Computed values

Cd2HgS2Se (space group P3m1, #156), +1.6% biaxial strain in the (0001) plane, other dimensions held by r2SCAN meta-GGA => lowest optical phonon at the zone centre (negative if imaginary) 24.99 cm⁻¹
bismuth trifluoride (space group Pnma, #62), +1% biaxial strain in the (001) plane by DFT (PBEsol) => energy relative to the unstrained cell 0.692 meV/atom, mean in-plane stress, positive in tension 1.350 GPa
ilmenite-type zinc metastannate (space group R-3, #148) by MACE-MPA-0 (machine-learned potential) => elastic constant C44 22.65 GPa
calcium chloride, sheet, -3% uniaxial strain in its plane, at right angles to a shortest lattice vector by HSE06@PBE => computed smallest direct gap 7.732 eV
WMo5 (space group C2/m, #12), +1% biaxial strain in the (100) plane by r2SCAN meta-GGA => lattice constant a 9.430 Å, lattice constant b 4.513 Å, lattice constant c 5.521 Å, density 11.54 g/cm³, mean distance to the nearest neighbour 2.711 Å, shortest distance from W to its first shell of neighbours 2.717 Å
LaYGeI2, sheet by PW91+SOC (remark: doubtful: the gap is so narrow that the bands may be inverted) => hole mass (harmonic mean over directions) 0.435 m_e
Rb2TlBiCl6 (space group Fm-3m, #225) by HSE06@PBE => computed band gap 2.38 eV
Pb2GeSe3 (space group P-3m1, #164), P-3m1 order with 17% unlike pairs by DFT (PBEsol) => energy relative to the P-3m1 order with 33% unlike pairs 1.366 meV/atom
LaMnAg2 (space group P4/mmm) by DFT-LDA (remark: doubtful: it includes the strain energy of another functional's geometry) => formation energy 0.20 eV per atom
PbGe (space group I-4m2, #119), on the lattice of SnGe by DFT (PBE) => computed band gap 0.00 eV
TaNb2Si3C6 (space group P3m1) by DFT (PBE) => density of states within about 0.4 eV of the Fermi level 0.278 states/eV per atom
Cr3GaO (space group Pm-3m, #221) by DFT (PBEsol) => lattice constant a 3.784 Å, density 7.407 g/cm³, mean distance to the nearest neighbour 2.049 Å, shortest distance from O to its first shell of neighbours 1.892 Å, longest distance from O to its first shell of neighbours 1.892 Å
Ga6P3As2Sb (space group P1, #1) by r2SCAN meta-GGA => computed band gap 0.77 eV
LuScFe4O8 (space group C2/m, #12) by PET-OMat-S (machine-learned potential) (remark: not the ground state; without LO-TO splitting) => highest zone-center phonon frequency 643 cm⁻¹
Sb16Te3 (space group R-3m, #166), +3% biaxial strain in the (0001) plane by DFT-LDA => density of states within about 0.4 eV of the Fermi level 0.249 states/eV per atom
titanium monosulfide (space group P63/mmc, #194), +1% uniaxial strain along [0001] by MS2 => density of states within about 0.2 eV of the Fermi level 0.521 states/eV per atom, mean Fermi velocity 2.737 10⁵ m/s